dried amorphous SiO2 with 1.4 × 10¹⁴ free OH/cm² and strained, exposed surface Si, Si3H8 adsorbed, A = 1.45 nm² per cell | transition-state theory on ωB97M-V//r2SCAN+rVV10 (remark: not checked against measurements; one patch of a glass that a learned potential made; the slab has a lower form) | activation energy of non-dissociative desorption at 250 °C (Arrhenius) 0.54 eV | log10 of the molecular desorption rate constant in s⁻¹ at 150 °C 10.6 | log10 of the molecular desorption rate constant in s⁻¹ at 250 °C 11.9 | log10 of the molecular desorption rate constant in s⁻¹ at 350 °C 12.7
bare TiN(100), pentakis(dimethylamido)tantalum adsorbed, 1.16 nm² cell | transition-state theory on r2SCAN+rVV10 (remark: not checked against measurements; crowded by its periodic images) | activation energy of non-dissociative desorption at 250 °C (Arrhenius) 1.87 eV | log10 of the desorption prefactor of the molecularly adsorbed species in s⁻¹ at 250 °C 23.7 | log10 of the molecular desorption rate constant in s⁻¹ at 150 °C 1.4 | log10 of the molecular desorption rate constant in s⁻¹ at 250 °C 5.7 | log10 of the molecular desorption rate constant in s⁻¹ at 350 °C 8.6 | log10 of the molecular desorption rate constant in s⁻¹ at 450 °C 10.6
bare Ru(0001) surface, dicarbonyl(cyclopentadienyl)cobalt adsorbed on a full inhibitor layer of butanethiol (bound by BuSH → C4H9S* + ½ H2; 5.7 per nm²), less one molecule per cell,, A = 1.57 nm² per cell | transition-state theory on r2SCAN+rVV10 (remark: not checked against measurements; it binds more strongly between the inhibitors; rates may be too high at low temperature; with estimated vibrations) | activation energy of non-dissociative desorption at 250 °C (Arrhenius) 0.53 eV | log10 of the desorption prefactor of the molecularly adsorbed species in s⁻¹ at 250 °C 17.2 | log10 of the molecular desorption rate constant in s⁻¹ at 150 °C 10.8 | log10 of the molecular desorption rate constant in s⁻¹ at 250 °C 12.0 | log10 of the molecular desorption rate constant in s⁻¹ at 350 °C 12.9
bare W(110) surface, tricarbonyl(1,3-cyclohexadiene)ruthenium adsorbed, A = 1.13 nm² per cell | transition-state theory on optB88-vdW//r2SCAN+rVV10 (remark: not checked against measurements) | activation energy of non-dissociative desorption at 250 °C (Arrhenius) 4.72 eV | log10 of the molecular desorption rate constant in s⁻¹ at 150 °C -34.6 | log10 of the molecular desorption rate constant in s⁻¹ at 250 °C -23.8 | log10 of the molecular desorption rate constant in s⁻¹ at 350 °C -16.5 | log10 of the molecular desorption rate constant in s⁻¹ at 450 °C -11.3
amorphous Al2O3 surface bearing 7.2 OH groups per nm², dicarbonyl(methylcyclopentadienyl)(nitrosyl)molybdenum adsorbed on a full inhibitor layer of acetic acid (bound by AcOH + OH* → C2H3O2* + H2O; 5.4 per nm²), A = 1.11 nm² per cell | transition-state theory on optB88-vdW//r2SCAN+rVV10 (remark: not checked against measurements; one patch of a glass that a learned potential made; the reference layer relaxed to a lower form; the slab has a lower form; with estimated vibrations) | activation energy of non-dissociative desorption at 250 °C (Arrhenius) 0.72 eV | log10 of the molecular desorption rate constant in s⁻¹ at 150 °C 9.3 | log10 of the molecular desorption rate constant in s⁻¹ at 250 °C 11.0 | log10 of the molecular desorption rate constant in s⁻¹ at 350 °C 12.1
amorphous Si3N4 with surface densities of 4.3 NH2 and 4.3 NH per nm², Mo(CO)6 adsorbed on a full inhibitor layer of acetic acid (bound by AcOH + NH2* → C2H3O2* + NH3; 4.3 per nm²), A = 1.16 nm² per cell | transition-state theory on rev-vdW-DF2//r2SCAN+rVV10 (remark: not checked against measurements; one patch of a glass that a learned potential made; the slab has a lower form; with estimated vibrations) | activation energy of non-dissociative desorption at 250 °C (Arrhenius) 0.39 eV | log10 of the molecular desorption rate constant in s⁻¹ at 150 °C 11.7 | log10 of the molecular desorption rate constant in s⁻¹ at 250 °C 12.6
bare Cu(111) surface, MoCl5 adsorbed on a full inhibitor layer of acetylacetone (enol) (bound by Hacac → C5H7O2* + ½ H2; 2.7 per nm²), less one molecule per cell,, A = 1.48 nm² per cell | transition-state theory on rev-vdW-DF2//r2SCAN+rVV10 (remark: not checked against measurements; with estimated vibrations) | activation energy of non-dissociative desorption at 400 °C (Arrhenius) 2.95 eV | log10 of the molecular desorption rate constant in s⁻¹ at 250 °C -10.8 | log10 of the molecular desorption rate constant in s⁻¹ at 400 °C -4.4 | log10 of the molecular desorption rate constant in s⁻¹ at 550 °C -0.4
amorphous HfO2 with 6.7 OH per nm², dichlorobis(cyclopentadienyl)hafnium adsorbed on a full inhibitor layer of acetylacetone (enol) (bound by Hacac + OH* → C5H7O2* + H2O; 3.3 per nm²), less one molecule per cell,, 1.19 nm² cell | transition-state theory on ωB97M-V//r2SCAN+rVV10 (remark: not checked against measurements; one patch of a glass that a learned potential made; with estimated vibrations) | activation energy of non-dissociative desorption at 250 °C (Arrhenius) 0.67 eV | log10 of the molecular desorption rate constant in s⁻¹ at 150 °C 9.7 | log10 of the molecular desorption rate constant in s⁻¹ at 250 °C 11.2 | log10 of the molecular desorption rate constant in s⁻¹ at 350 °C 12.2
bare Mo(110), Mo(C6H6)2 adsorbed on a full inhibitor layer of acetic acid (bound by AcOH → C2H3O* + O* + ½ H2; 3.9 per nm²), less one molecule per cell,, 1.54 nm² cell | transition-state theory on r2SCAN+rVV10 (remark: not checked against measurements; a structure isn't fully relaxed; with estimated vibrations) | activation energy of non-dissociative desorption at 250 °C (Arrhenius) 1.02 eV | log10 of the desorption prefactor of the molecularly adsorbed species in s⁻¹ at 250 °C 16.4 | log10 of the molecular desorption rate constant in s⁻¹ at 150 °C 4.3 | log10 of the molecular desorption rate constant in s⁻¹ at 250 °C 6.6 | log10 of the molecular desorption rate constant in s⁻¹ at 350 °C 8.2